Simulation summary

otherwise clean Ge(001)-(2×1) surface, reaction SiH2Cl* → SiHCl* + H* (decomposition of an adsorbed fragment; the group's H moves to a surface Ge atom that is bonded to its site, and its Si atom bonds to a surface Ge atom that is bonded to its site) at neighbouring atoms of two dimers in one row (Ge-SiH2Cl and Ge-Cl), 2.56 nm² cell by HSE06-D3(BJ)//r²SCAN+rVV10 (remark: r2SCAN+rVV10 missed its lab check on barriers; a state with two lone dangling bonds may have a lower, spin-polarized form) -> E_a from the start of the path 0.77 eV, E_a,rev 0.49 eV